Relaxed structures from a DFT study of Zr on Al's site in InAl3P4 (P-43m)

They can include metastable forms and reference structures, such as a clean host or a free molecule. Learned potentials proposed many of the starting structures, and made any amorphous part.

A periodic cell (Al17In6P24Zr, charge +1), relaxed in r2SCAN with forces of up to 0.12 eV/Å left:
48
Lattice="-5.5794 -5.5794 5.5794 -5.5794 5.5794 5.5794 -5.5794 0 -11.1589" pbc="T T T"
P -7.138 1.374 -6.961
Al -8.321 -2.773 -5.611
In -5.535 -0.029 -5.561
Al -8.422 2.805 -5.543
P -9.611 -4.201 -4.191
P -7.024 -1.454 -4.121
P -9.721 1.45 -4.107
Zr -11.164 -2.776 -2.783
Al -2.791 -0.01 -2.791
Al -8.311 0.051 -2.807
Al -11.163 2.796 -2.789
P -7.02 -4.131 -1.454
P -4.12 -1.458 -1.457
P -12.605 1.452 -1.47
P -7.006 1.476 -1.455
P -9.691 4.114 -1.467
P -9.585 -1.38 -1.381
Al -8.308 -2.811 0.043
In -11.171 0.029 0.026
In -5.581 -0.012 -0.01
Al -8.357 2.79 -0.004
P -12.597 -1.479 1.44
P -9.69 -4.126 1.452
P -1.47 -1.462 1.464
P -7.023 -1.441 1.475
P -4.141 1.447 1.455
P -9.691 1.465 1.456
P -7.038 4.124 1.455
Al -11.141 -2.791 2.779
Al -5.603 -2.793 2.8
Al -13.894 -0.041 2.807
Al -8.37 0.003 2.789
Al -2.847 -0.043 2.773
Al -11.147 2.787 2.795
Al -5.595 2.786 2.784
P -7.053 -4.127 4.128
P -4.144 -1.483 4.138
P -9.715 -1.444 4.103
P -7.05 1.464 4.124
P -4.138 4.122 4.12
Al -8.432 -2.811 5.54
In -5.569 0.027 5.55
In -11.157 -0.012 5.583
Al -8.382 2.789 5.583
In -5.624 5.551 5.558
P -7.153 -1.377 6.961
P -9.736 1.476 7.034
Al -8.432 0.05 8.385

A periodic cell (Al17In6P24Zr, charge -1, atomic moments summing to 1.1 μB), relaxed in r2SCAN with forces of up to 0.14 eV/Å left:
48
Lattice="-5.5794 -5.5794 5.5794 -5.5794 5.5794 5.5794 -5.5794 0 -11.1589" pbc="T T T"
P -7.042 -1.444 -9.688
P -9.734 -1.505 -6.999
P -7.196 1.346 -6.927
Al -8.314 -2.809 -5.588
In -5.569 -0.009 -5.585
Al -8.431 2.773 -5.54
P -9.587 -4.189 -4.184
P -7.01 -1.461 -4.114
P -9.738 1.441 -4.084
Zr -11.219 -2.78 -2.788
Al -8.318 0.027 -2.783
Al -2.783 -0.005 -2.787
Al -11.169 2.792 -2.78
P -4.118 -1.458 -1.454
P -12.597 1.44 -1.471
P -6.995 1.486 -1.465
P -9.686 4.13 -1.474
P -7.011 -4.143 -1.444
P -9.566 -1.394 -1.394
Al -8.311 -2.781 0.021
In -16.71 -0.002 0.014
In -11.112 -0.004 -0.013
In -5.583 -0.007 -0.006
Al -8.36 2.796 -0.015
P -9.673 -4.133 1.438
P -12.595 -1.479 1.412
P -7.033 4.127 1.447
P -7.023 -1.441 1.486
P -4.134 1.439 1.45
P -9.69 1.486 1.464
Al -11.146 -2.791 2.74
Al -5.621 -2.791 2.829
Al -2.85 -0.053 2.815
Al -13.891 -0.028 2.762
Al -8.367 0.019 2.787
Al -11.154 2.785 2.803
Al -5.582 2.789 2.776
P -9.727 -1.453 4.07
P -7.041 1.48 4.117
P -4.132 4.109 4.11
P -7.06 -4.14 4.151
Al -8.429 -2.784 5.539
In -11.134 -0.008 5.579
In -5.593 0.002 5.578
Al -8.365 2.8 5.594
P -7.211 -1.346 6.933
P -9.752 1.506 7.044
Al -8.428 0.052 8.366

A periodic cell (Al17In6P24Zr, charge -3, atomic moments summing to 1 μB), relaxed in r2SCAN with forces of up to 0.13 eV/Å left:
48
Lattice="-5.5794 -5.5794 5.5794 -5.5794 5.5794 5.5794 -5.5794 0 -11.1589" pbc="T T T"
P -7.051 -1.435 -9.673
P -9.718 -1.512 -6.984
P -7.208 1.379 -6.966
Al -8.29 -2.818 -5.593
In -5.588 0.03 -5.623
Al -8.455 2.761 -5.567
In -11.149 -5.545 -5.533
P -9.543 -4.184 -4.184
P -6.997 -1.456 -4.127
P -9.736 1.425 -4.089
Zr -11.162 -2.775 -2.777
Al -8.304 0.032 -2.791
Al -2.79 -0.002 -2.791
Al -11.164 2.779 -2.79
P -4.117 -1.455 -1.452
P -12.587 1.425 -1.488
P -6.996 1.503 -1.464
P -9.693 4.141 -1.488
P -7.005 -4.141 -1.442
P -9.51 -1.388 -1.381
Al -8.289 -2.786 0.035
In -11.117 -0.033 -0.034
In -5.605 -0.013 -0.009
Al -8.374 2.807 -0.023
P -9.673 -4.126 1.433
P -12.603 -1.505 1.395
P -4.162 1.443 1.442
P -7.042 4.127 1.447
P -7.013 -1.441 1.514
P -9.7 1.482 1.451
Al -11.142 -2.786 2.742
Al -5.603 -2.793 2.836
Al -13.874 -0.034 2.761
Al -8.369 0.034 2.79
Al -2.873 -0.036 2.815
Al -11.151 2.789 2.801
Al -5.594 2.788 2.784
P -7.071 -4.129 4.147
P -9.727 -1.443 4.063
P -7.039 1.474 4.134
P -4.167 4.125 4.127
Al -8.448 -2.785 5.543
In -11.132 -0.012 5.582
In -5.615 -0.043 5.613
Al -8.363 2.805 5.601
P -7.224 -1.396 6.965
P -9.744 1.502 7.042
Al -8.435 0.029 8.366

A periodic cell (Al17In6P24Zr, charge -3, atomic moments summing to 1.5 μB), relaxed in r2SCAN with forces of up to 0.12 eV/Å left:
48
Lattice="-5.5794 -5.5794 5.5794 -5.5794 5.5794 5.5794 -5.5794 0 -11.1589" pbc="T T T"
P -7.046 -1.438 -9.684
P -9.722 -1.499 -6.995
P -7.196 1.361 -6.935
Al -8.303 -2.813 -5.599
In -5.591 0.003 -5.588
Al -8.437 2.763 -5.56
P -9.544 -4.216 -4.224
P -7.02 -1.467 -4.104
P -9.735 1.441 -4.093
Zr -11.16 -2.828 -2.789
Al -5.578 -2.793 -2.772
Al -8.34 0.024 -2.773
Al -2.792 -0.001 -2.788
Al -11.161 2.784 -2.79
P -12.585 1.441 -1.487
P -7.014 1.495 -1.459
P -9.697 4.136 -1.473
P -7.025 -4.134 -1.443
P -9.563 -1.396 -1.371
P -4.122 -1.45 -1.449
Al -8.321 -2.776 0.036
In -16.728 0.002 0.006
In -11.126 -0.007 -0.01
In -5.598 0.001 -0.008
Al -8.379 2.806 -0.012
P -9.688 -4.132 1.446
P -12.598 -1.499 1.416
P -4.141 1.446 1.443
P -7.04 4.136 1.449
P -7.012 -1.435 1.503
P -9.703 1.486 1.465
Al -11.147 -2.791 2.756
Al -5.596 -2.79 2.826
Al -13.887 -0.034 2.767
Al -8.367 0.035 2.79
Al -2.857 -0.03 2.814
Al -5.586 2.789 2.771
P -7.055 -4.13 4.138
P -9.726 -1.436 4.074
P -7.035 1.487 4.116
P -4.141 4.111 4.103
Al -8.422 -2.773 5.547
In -11.142 0.001 5.579
In -5.612 -0.007 5.589
Al -8.36 2.807 5.593
P -7.175 -1.392 6.952
P -9.732 1.495 7.036
Al -8.404 0.026 8.351

A periodic cell (Al17In6P24Zr, charge -2, atomic moments summing to 1.3 μB), relaxed in r2SCAN with forces of up to 0.13 eV/Å left:
48
Lattice="-5.5794 -5.5794 5.5794 -5.5794 5.5794 5.5794 -5.5794 0 -11.1589" pbc="T T T"
P -7.049 -1.439 -9.678
P -9.723 -1.504 -6.984
P -7.189 1.373 -6.963
In -11.148 -5.561 -5.551
Al -8.3 -2.824 -5.593
In -5.59 0.015 -5.609
Al -8.446 2.753 -5.567
P -9.556 -4.2 -4.19
P -7.005 -1.462 -4.121
P -9.733 1.428 -4.089
Zr -11.16 -2.769 -2.784
Al -5.574 -2.79 -2.779
Al -8.307 0.032 -2.783
Al -2.79 -0.006 -2.789
Al -11.163 2.78 -2.79
P -4.12 -1.455 -1.45
P -12.59 1.429 -1.487
P -6.995 1.501 -1.464
P -9.693 4.135 -1.481
P -7.01 -4.14 -1.444
P -9.526 -1.379 -1.372
Al -8.3 -2.783 0.032
In -11.122 -0.016 -0.017
In -5.6 -0.013 -0.007
Al -8.371 2.807 -0.019
P -9.675 -4.133 1.433
P -12.601 -1.503 1.402
P -4.153 1.441 1.445
P -7.038 4.128 1.45
P -7.014 -1.443 1.508
P -9.697 1.484 1.456
Al -11.14 -2.787 2.739
Al -5.603 -2.789 2.839
Al -13.88 -0.035 2.763
Al -8.368 0.025 2.788
Al -2.864 -0.034 2.819
Al -5.588 2.79 2.781
P -7.068 -4.131 4.148
P -9.725 -1.444 4.066
P -7.042 1.481 4.125
P -4.157 4.118 4.12
Al -8.441 -2.78 5.548
In -11.137 -0.014 5.58
In -5.617 -0.018 5.597
Al -8.366 2.806 5.6
P -7.213 -1.382 6.955
P -9.748 1.502 7.04
Al -8.435 0.034 8.36

A periodic cell (Al17In6P24Zr, atomic moments summing to 0.6 μB), relaxed in r2SCAN with forces of up to 0.15 eV/Å left:
48
Lattice="-5.5794 -5.5794 5.5794 -5.5794 5.5794 5.5794 -5.5794 0 -11.1589" pbc="T T T"
P -7.174 1.358 -6.962
Al -8.322 -2.796 -5.601
In -5.552 -0.007 -5.592
Al -8.423 2.782 -5.554
P -9.572 -4.216 -4.19
P -7.011 -1.449 -4.133
P -9.724 1.449 -4.101
Zr -11.163 -2.777 -2.784
Al -2.791 -0.01 -2.789
Al -8.299 0.053 -2.799
Al -11.162 2.793 -2.79
P -7.013 -4.135 -1.457
P -4.124 -1.459 -1.457
P -12.6 1.45 -1.476
P -6.991 1.494 -1.462
P -9.685 4.121 -1.476
P -9.542 -1.368 -1.387
Al -8.305 -2.792 0.03
In -11.149 0.004 -0.009
In -5.586 -0.007 -0.009
In -0.026 -0.004 0.009
Al -8.36 2.794 -0.01
P -9.675 -4.131 1.438
P -12.58 -1.495 1.419
P -9.695 1.463 1.447
P -1.475 -1.454 1.473
P -7.021 -1.44 1.483
P -4.149 1.443 1.459
P -7.035 4.124 1.456
Al -11.126 -2.792 2.76
Al -5.617 -2.793 2.819
Al -13.877 -0.05 2.776
Al -2.865 -0.052 2.803
Al -8.37 0.012 2.789
Al -11.15 2.788 2.785
Al -5.593 2.787 2.794
P -7.067 -4.13 4.143
P -9.716 -1.443 4.094
P -7.047 1.462 4.134
P -4.15 4.128 4.131
P -4.161 -1.498 4.158
Al -8.435 -2.791 5.554
In -11.152 -0.009 5.581
In -5.591 0.002 5.586
Al -8.381 2.794 5.591
P -7.196 -1.365 6.968
P -9.752 1.493 7.041
Al -8.443 0.053 8.377

A periodic cell (Al35In12P48Zr, charge +1), relaxed in r2SCAN:
96
Lattice="5.5794 11.1589 5.5794 5.5794 5.5794 -11.1589 -5.5794 11.1589 -5.5794" pbc="T T T"
P 4.107 12.616 -12.618
P 1.457 15.28 -12.613
Al 2.794 13.95 -11.151
In 0.026 16.718 -11.123
Al 2.841 19.513 -11.114
P 4.037 9.768 -9.764
P 1.442 12.632 -9.709
P -1.464 15.283 -9.703
P 4.129 15.287 -9.707
P 1.464 18.201 -9.691
P 4.144 20.872 -9.691
P 7.042 23.779 -9.694
Zr 5.585 8.354 -8.36
Al 0.003 13.963 -8.374
Al 5.581 13.957 -8.37
Al 2.798 16.733 -8.363
Al 5.58 19.523 -8.368
Al 2.789 22.309 -8.362
Al 5.579 25.102 -8.367
Al 2.742 11.198 -8.35
P -1.442 12.618 -7.06
P 4.009 6.963 -6.965
P 1.443 9.708 -7.033
P 7.131 9.779 -6.965
P 4.114 12.628 -7.042
P 1.453 15.288 -7.037
P 7.031 15.284 -7.032
P 4.117 18.202 -7.039
P 1.452 20.862 -7.031
P 7.016 20.867 -7.042
P 4.112 23.783 -7.042
Al -2.788 8.365 -5.576
In -0.001 11.175 -5.575
Al 8.363 13.947 -5.584
Al -2.736 13.976 -5.624
Al 2.782 13.958 -5.577
In 5.565 16.738 -5.586
In 0.012 16.755 -5.585
Al 2.789 19.53 -5.579
Al 8.32 19.51 -5.616
In 5.568 22.326 -5.582
Al 2.734 8.391 -5.532
In 5.548 11.199 -5.549
P -4.014 12.544 -4.194
P 1.436 7.028 -4.104
P -1.433 9.687 -4.131
P 4.122 9.702 -4.12
P 1.464 12.615 -4.122
P 7.042 12.619 -4.112
P -1.438 15.29 -4.129
P 4.122 15.281 -4.126
P 9.7 15.279 -4.124
P 1.466 18.197 -4.12
P 7.023 18.193 -4.123
P 4.125 20.864 -4.128
Al 2.792 5.583 -2.79
Al 0 8.366 -2.777
Al 5.579 8.371 -2.781
Al -2.734 11.112 -2.768
Al 2.782 11.153 -2.782
Al 0.013 13.95 -2.791
Al 5.562 13.94 -2.788
Al 2.788 16.732 -2.79
Al 8.309 16.686 -2.809
Al -2.733 16.781 -2.808
Al 0.018 19.538 -2.796
Al 5.568 19.529 -2.79
Al 2.793 22.32 -2.798
P 1.454 4.126 -1.458
P 4.119 7.039 -1.46
P -1.447 12.619 -1.457
P 4.111 12.611 -1.46
P 1.455 15.282 -1.453
P -1.433 18.22 -1.453
P 4.114 18.198 -1.463
P 1.469 20.868 -1.456
P 1.453 9.698 -1.449
P 7.004 15.264 -1.445
In 0.03 5.621 -0.026
Al 2.801 8.378 0.001
In 0.012 11.163 0.006
In 5.577 11.166 -0.003
Al 2.788 13.947 0
Al 8.361 13.944 0
In 0.011 16.746 0
In 5.563 16.745 0
P 1.468 7.046 1.463
P 4.134 9.707 1.457
P 1.461 12.619 1.462
P 7.034 12.616 1.46
P 4.121 15.28 1.455
Al 2.784 11.149 2.783
Al 5.578 13.95 2.783
Al 2.785 16.727 2.787
P 4.112 12.622 4.111
In 5.549 11.137 5.544

A periodic cell (Al35In12P48Zr, charge -1, atomic moments summing to 1 μB), relaxed in r2SCAN:
96
Lattice="5.5794 11.1589 5.5794 5.5794 5.5794 -11.1589 -5.5794 11.1589 -5.5794" pbc="T T T"
Al -0.003 13.962 -13.947
P 4.101 12.628 -12.622
P 1.455 15.295 -12.617
In -0.001 11.168 -11.162
In 5.565 11.169 -11.169
Al 2.78 13.957 -11.164
In -0.026 16.732 -11.155
In 5.579 22.331 -11.157
Al 2.827 19.54 -11.134
P 3.976 9.796 -9.793
P 1.426 12.656 -9.712
P -1.477 15.279 -9.685
P 4.131 15.279 -9.708
P 1.46 18.195 -9.71
P 7.04 18.188 -9.691
P 4.144 20.87 -9.685
P 7.038 23.784 -9.695
Zr 5.559 8.394 -8.366
Al -2.775 11.158 -8.376
Al 2.734 11.194 -8.382
Al 5.58 13.934 -8.37
Al -0.012 13.961 -8.377
Al 2.787 16.732 -8.38
Al 5.576 19.526 -8.371
Al 2.79 22.319 -8.365
Al 8.362 22.313 -8.369
P -1.43 12.612 -7.061
P 7.006 20.863 -7.058
P 3.99 6.95 -6.959
P 1.452 9.7 -7.033
P 7.168 9.79 -6.961
P 4.114 12.607 -7.042
P 1.458 15.278 -7.045
P 7.031 15.275 -7.035
P 4.118 18.189 -7.047
P 9.697 18.188 -7.026
P 1.452 20.86 -7.037
P 4.114 23.787 -7.035
In -0.007 5.588 -5.568
Al -2.784 8.368 -5.577
In -5.553 11.149 -5.576
In 0 11.156 -5.583
In 5.597 11.164 -5.57
Al -2.754 13.926 -5.599
Al 2.789 13.939 -5.587
Al 8.375 13.955 -5.571
In 0.008 16.737 -5.587
In 5.574 16.734 -5.578
Al 2.795 19.525 -5.586
Al 8.324 19.532 -5.609
Al 2.744 8.343 -5.545
P -4.01 12.543 -4.182
P 1.428 7.025 -4.077
P -1.429 9.681 -4.129
P 4.119 9.696 -4.135
P 1.463 12.609 -4.122
P 7.038 12.635 -4.102
P -1.442 15.284 -4.132
P 4.115 15.272 -4.128
P 9.697 15.291 -4.119
P 1.467 18.19 -4.13
P 7.029 18.182 -4.122
P 4.129 20.858 -4.132
Al -0.004 2.783 -2.773
Al 2.777 5.568 -2.774
Al -0.012 8.357 -2.776
Al 5.577 8.366 -2.801
Al -2.754 11.128 -2.807
Al 2.784 11.135 -2.794
Al 0.004 13.944 -2.793
Al 5.557 13.935 -2.781
Al 2.79 16.729 -2.791
Al 8.322 16.691 -2.767
Al -2.733 16.767 -2.78
Al 0.031 19.539 -2.799
Al 5.583 19.523 -2.791
P 4.123 7.035 -1.462
P 1.45 9.691 -1.451
P -1.452 12.614 -1.459
P 4.098 12.604 -1.46
P -1.423 18.238 -1.459
P 4.117 18.194 -1.463
P 1.482 20.856 -1.476
P 1.455 4.115 -1.441
P 6.986 15.25 -1.439
P 1.452 15.282 -1.45
Al 2.791 8.361 0.002
In 0.006 11.162 -0.002
In 5.576 11.162 -0.004
Al 2.785 13.944 0.008
Al 8.357 13.948 0.01
P 1.466 7.028 1.459
P 4.132 9.697 1.453
P 7.03 12.61 1.463
P 4.121 15.277 1.463
Al 2.798 11.147 2.796

A periodic cell (Al35In12P48Zr, atomic moments summing to 0.6 μB), relaxed in r2SCAN:
96
Lattice="5.5794 11.1589 5.5794 5.5794 5.5794 -11.1589 -5.5794 11.1589 -5.5794" pbc="T T T"
Al -0.002 13.951 -13.947
P 4.107 12.61 -12.61
P 1.453 15.29 -12.615
In 5.577 5.587 -11.157
In -0.01 11.171 -11.163
Al 2.784 13.953 -11.159
In -0.007 16.748 -11.16
Al 2.843 19.53 -11.124
P 3.989 9.776 -9.773
P 1.43 12.648 -9.713
P -1.467 15.291 -9.71
P 4.131 15.281 -9.712
P 1.462 18.2 -9.708
P 7.043 18.192 -9.693
P 4.151 20.871 -9.686
Zr 5.583 8.368 -8.366
Al -2.78 11.163 -8.373
Al 2.73 11.195 -8.372
Al 5.581 13.945 -8.373
Al -0.003 13.973 -8.387
Al 2.793 16.733 -8.379
Al 5.58 19.524 -8.371
Al 2.788 22.312 -8.37
Al 8.361 22.307 -8.367
P -1.429 12.623 -7.07
P 3.971 6.96 -6.978
P 1.44 9.705 -7.031
P 7.176 9.784 -6.965
P 4.113 12.614 -7.049
P 1.458 15.288 -7.045
P 7.031 15.279 -7.033
P 4.116 18.196 -7.048
P 9.692 18.199 -7.033
P 1.451 20.862 -7.036
P 7.005 20.865 -7.049
P 4.108 23.785 -7.041
Al -2.784 8.368 -5.575
In -0.005 11.168 -5.58
In 5.572 11.164 -5.583
Al -2.739 13.948 -5.614
Al 2.784 13.946 -5.588
Al 8.372 13.95 -5.58
In 5.564 16.735 -5.587
In 0.015 16.751 -5.587
Al 2.793 19.529 -5.585
Al 8.316 19.526 -5.61
Al 2.732 8.36 -5.541
P -3.978 12.539 -4.185
P 1.429 7.018 -4.088
P -1.419 9.674 -4.128
P 4.122 9.693 -4.137
P 1.463 12.611 -4.124
P 7.035 12.614 -4.123
P -1.434 15.29 -4.135
P 4.116 15.273 -4.132
P 9.7 15.287 -4.121
P 1.47 18.201 -4.123
P 7.018 18.185 -4.127
P 4.125 20.864 -4.131
Al -0.003 2.788 -2.785
Al 2.785 5.572 -2.784
Al -0.003 8.349 -2.771
Al 5.579 8.368 -2.795
Al -2.733 11.11 -2.788
Al 2.783 11.138 -2.794
Al 0.01 13.947 -2.793
Al 5.554 13.927 -2.794
Al 2.789 16.729 -2.793
Al 8.301 16.683 -2.788
Al -2.722 16.779 -2.79
Al 5.572 19.526 -2.79
Al 0.033 19.551 -2.79
P 4.122 7.036 -1.464
P 1.456 9.688 -1.452
P -1.443 12.613 -1.457
P 4.1 12.603 -1.465
P 1.455 15.282 -1.452
P -1.417 18.237 -1.456
P 4.113 18.194 -1.463
P 1.453 4.116 -1.446
P 6.984 15.246 -1.447
P 1.473 20.879 -1.447
In 0.004 5.587 0.001
Al 2.8 8.368 0.003
In 0.016 11.16 0
In 5.577 11.167 -0.007
Al 2.786 13.943 0.002
Al 8.355 13.947 0.002
In 0.008 16.749 0.001
In 5.565 16.741 0.004
P 1.47 7.033 1.462
P 4.137 9.704 1.456
P 7.032 12.613 1.463
P 4.118 15.277 1.459
P 1.463 18.202 1.465
Al 2.794 11.148 2.792

A periodic cell (Al17In6P24Zr, charge +1), relaxed in HSE06 with forces of up to 0.19 eV/Å left:
48
Lattice="-5.5794 -5.5794 5.5794 -5.5794 5.5794 5.5794 -5.5794 0 -11.1589" pbc="T T T"
P -7.125 1.387 -6.981
Al -8.332 -2.774 -5.608
In -5.542 -0.023 -5.56
Al -8.41 2.805 -5.547
P -9.626 -4.184 -4.17
P -7.027 -1.46 -4.121
P -9.717 1.454 -4.112
Zr -11.166 -2.776 -2.783
Al -8.312 0.05 -2.81
Al -2.79 -0.013 -2.79
Al -11.161 2.793 -2.79
P -7.024 -4.127 -1.458
P -4.122 -1.457 -1.451
P -12.605 1.457 -1.467
P -7.007 1.474 -1.454
P -9.698 4.116 -1.461
P -9.596 -1.396 -1.405
Al -8.316 -2.81 0.038
In -11.169 0.022 0.017
In -5.581 -0.01 -0.003
Al -8.362 2.787 -0.003
P -12.597 -1.474 1.446
P -7.038 4.125 1.448
P -9.687 -4.127 1.455
P -1.462 -1.462 1.461
P -7.026 -1.446 1.475
P -9.698 1.46 1.454
P -4.139 1.453 1.459
Al -11.142 -2.794 2.779
Al -5.598 -2.792 2.8
Al -13.904 -0.037 2.811
Al -8.37 0.004 2.789
Al -2.84 -0.04 2.767
Al -11.145 2.789 2.796
Al -5.598 2.79 2.783
P -7.052 -4.125 4.124
P -4.144 -1.476 4.137
P -9.714 -1.448 4.102
P -7.046 1.462 4.125
P -4.135 4.118 4.121
Al -8.425 -2.811 5.542
In -11.156 -0.009 5.579
In -5.572 0.022 5.559
Al -8.379 2.788 5.585
In -5.617 5.557 5.557
P -7.143 -1.395 6.981
P -9.732 1.473 7.035
Al -8.426 0.048 8.389

A periodic cell (Al17In6P24Zr, charge -1, net moment 2 μB), relaxed in HSE06 with forces of up to 0.12 eV/Å left:
48
Lattice="-5.5794 -5.5794 5.5794 -5.5794 5.5794 5.5794 -5.5794 0 -11.1589" pbc="T T T"
P -7.036 -1.447 -9.693
P -9.729 -1.498 -7.002
P -7.171 1.355 -6.947
Al -8.328 -2.818 -5.584
In -5.586 -0.021 -5.579
Al -8.414 2.771 -5.559
P -9.597 -4.182 -4.165
P -7.027 -1.474 -4.102
P -9.721 1.45 -4.092
Zr -11.218 -2.771 -2.788
Al -5.572 -2.789 -2.775
Al -8.325 0.027 -2.774
Al -2.79 -0.005 -2.794
Al -11.163 2.788 -2.787
P -7.026 -4.131 -1.457
P -12.594 1.449 -1.473
P -7 1.497 -1.463
P -9.694 4.13 -1.474
P -4.122 -1.45 -1.444
P -9.571 -1.405 -1.4
Al -8.317 -2.774 0.025
In -16.709 -0.001 0.014
In -11.125 -0.014 -0.021
In -5.59 0.002 -0.001
Al -8.369 2.803 -0.011
P -9.681 -4.134 1.432
P -12.587 -1.491 1.421
P -7.027 4.134 1.441
P -7.021 -1.438 1.496
P -4.136 1.441 1.457
P -9.709 1.479 1.451
Al -11.134 -2.791 2.751
Al -5.61 -2.792 2.827
Al -13.898 -0.033 2.757
Al -8.373 0.03 2.786
Al -2.838 -0.047 2.814
Al -5.588 2.787 2.775
P -7.053 -4.146 4.14
P -9.715 -1.447 4.082
P -7.035 1.474 4.125
P -4.14 4.107 4.107
Al -8.42 -2.792 5.544
In -11.14 0.006 5.57
In -5.591 0.001 5.587
Al -8.367 2.799 5.595
P -7.198 -1.363 6.937
P -9.741 1.494 7.048
Al -8.413 0.039 8.367

A periodic cell (Al17In6P24Zr, net moment 1 μB), relaxed in HSE06:
48
Lattice="-5.5794 -5.5794 5.5794 -5.5794 5.5794 5.5794 -5.5794 0 -11.1589" pbc="T T T"
P -7.173 1.372 -6.965
Al -8.31 -2.795 -5.607
In -5.56 -0.006 -5.594
Al -8.43 2.779 -5.552
P -9.566 -4.204 -4.191
P -7.012 -1.446 -4.128
P -9.732 1.446 -4.096
Zr -11.164 -2.777 -2.788
Al -2.792 -0.004 -2.793
Al -8.305 0.051 -2.794
Al -11.165 2.798 -2.789
P -7.017 -4.129 -1.459
P -4.125 -1.458 -1.463
P -12.596 1.442 -1.482
P -6.99 1.49 -1.46
P -9.688 4.126 -1.475
P -9.547 -1.379 -1.389
Al -8.308 -2.793 0.035
In -11.147 0.003 -0.009
In -5.58 -0.005 -0.007
In -0.02 -0.001 0.008
Al -8.357 2.799 -0.013
P -9.689 -4.131 1.439
P -12.585 -1.494 1.416
P -9.691 1.465 1.442
P -1.471 -1.45 1.466
P -7.019 -1.436 1.481
P -4.141 1.444 1.459
P -7.035 4.121 1.46
Al -11.131 -2.786 2.763
Al -5.615 -2.79 2.815
Al -13.878 -0.046 2.776
Al -8.37 0.015 2.789
Al -2.857 -0.049 2.804
Al -11.149 2.786 2.782
Al -5.588 2.785 2.793
P -7.06 -4.132 4.14
P -9.72 -1.437 4.097
P -7.048 1.467 4.134
P -4.149 4.131 4.13
P -4.158 -1.497 4.158
Al -8.433 -2.792 5.547
In -11.161 -0.007 5.581
In -5.592 0.004 5.581
Al -8.383 2.798 5.59
P -7.192 -1.374 6.965
P -9.754 1.49 7.035
Al -8.441 0.05 8.369

A periodic cell (Al17In6P24Zr, charge -3, net moment 2 μB), relaxed in HSE06:
48
Lattice="-5.5794 -5.5794 5.5794 -5.5794 5.5794 5.5794 -5.5794 0 -11.1589" pbc="T T T"
P -7.045 -1.44 -9.677
P -9.726 -1.511 -6.987
P -7.196 1.394 -6.983
Al -8.301 -2.819 -5.587
In -5.593 0.028 -5.629
Al -8.442 2.76 -5.573
In -11.142 -5.546 -5.529
In -11.191 -0.04 -5.538
P -9.551 -4.173 -4.166
P -6.999 -1.458 -4.124
P -9.731 1.436 -4.094
Zr -11.164 -2.771 -2.779
Al -8.31 0.031 -2.788
Al -2.792 -0.003 -2.789
Al -11.164 2.775 -2.79
P -7.012 -4.134 -1.452
P -12.593 1.432 -1.485
P -6.998 1.505 -1.466
P -9.696 4.136 -1.486
P -4.122 -1.454 -1.447
P -9.517 -1.404 -1.395
Al -8.303 -2.79 0.033
In -11.123 -0.04 -0.043
In -5.599 -0.004 -0.005
Al -8.375 2.808 -0.021
P -9.685 -4.136 1.434
P -12.596 -1.508 1.405
P -9.71 1.47 1.439
P -7.04 4.129 1.448
P -7.018 -1.437 1.505
P -4.148 1.447 1.454
Al -11.137 -2.785 2.749
Al -5.609 -2.788 2.833
Al -13.88 -0.035 2.761
Al -8.368 0.038 2.789
Al -2.861 -0.037 2.82
Al -11.149 2.789 2.796
Al -5.593 2.787 2.784
P -7.06 -4.139 4.147
P -9.722 -1.437 4.07
P -7.03 1.468 4.141
P -4.164 4.123 4.122
Al -8.437 -2.789 5.545
In -11.138 -0.006 5.581
Al -8.363 2.804 5.602
P -7.219 -1.407 6.973
P -9.747 1.507 7.045
Al -8.431 0.031 8.361

A periodic cell (Al17In6P24Zr, charge -2, net moment 3 μB), relaxed in HSE06:
48
Lattice="-5.5794 -5.5794 5.5794 -5.5794 5.5794 5.5794 -5.5794 0 -11.1589" pbc="T T T"
P -7.041 -1.443 -9.68
P -9.723 -1.503 -6.991
P -7.175 1.385 -6.98
In -11.144 -5.561 -5.55
Al -8.312 -2.826 -5.586
In -5.597 0.015 -5.609
Al -8.431 2.75 -5.573
P -9.568 -4.19 -4.175
P -7.01 -1.465 -4.116
P -9.728 1.434 -4.095
Zr -11.16 -2.767 -2.785
Al -5.574 -2.789 -2.781
Al -8.313 0.032 -2.779
Al -2.79 -0.009 -2.791
Al -11.162 2.774 -2.79
P -7.017 -4.135 -1.452
P -12.596 1.435 -1.484
P -6.996 1.504 -1.462
P -9.702 4.135 -1.479
P -4.125 -1.453 -1.446
P -9.534 -1.393 -1.385
Al -8.312 -2.785 0.029
In -11.128 -0.021 -0.026
In -5.598 -0.007 0
Al -8.377 2.809 -0.02
P -9.683 -4.138 1.438
P -12.598 -1.501 1.409
P -9.707 1.477 1.448
P -7.035 4.128 1.444
P -7.022 -1.442 1.505
P -4.146 1.447 1.453
Al -11.139 -2.784 2.744
Al -5.606 -2.786 2.836
Al -13.89 -0.034 2.762
Al -8.371 0.029 2.79
Al -2.853 -0.032 2.819
Al -5.588 2.791 2.783
P -7.061 -4.138 4.142
P -9.72 -1.444 4.074
P -7.035 1.477 4.131
P -4.152 4.116 4.118
Al -8.427 -2.783 5.552
In -11.139 -0.006 5.577
In -5.611 -0.022 5.602
Al -8.363 2.808 5.6
P -7.202 -1.394 6.965
P -9.744 1.505 7.043
Al -8.427 0.031 8.356
